Calculated properties

Rh₅DySi₃ (P6₃/m) / DFT (r2SCAN) / mean Bader charge (Dy): 1.72 e / mean Bader charge (Rh): -0.77 e / mean Bader charge (Si): 0.72 e
RbMnF4·H2O (C2/c) / r2SCAN+U shifted to the HSE06 gap / onset of direct absorption at 1 per μm: 3.92 eV / computed onset above band gap: 0.13 eV / onset of direct absorption at 10 per μm: 6.57 eV / direct absorption at 589 nm: 0.00 per μm / efficiency of an ideal solar cell 0.5 μm thick by direct absorption: 0.1 %